crystal & space group & theory & average Tl-site bond length (6 nearest neighbors) [angstrom] \\
\hline
La1 Lu1 S4 Tl2 & C2/m & PBE & 3.296 \\